Calculated properties

PBEsol run on single Ru adatom on Ta(110) with Co in a quarter of its top layer (remark: the added element's arrangement is assumed) finished: shortest distance to an Ta atom at the transition state of the lowest-barrier hop = 2.33 Å, h_TS of the easiest hop (zero at the clean surface's outermost atom) = 1.79 Å, Bader charge at the saddle point of the lowest-barrier hop = -0.69 e, absolute Hirshfeld spin moment of the adatom at the saddle point of the easiest hop = 0.00 μB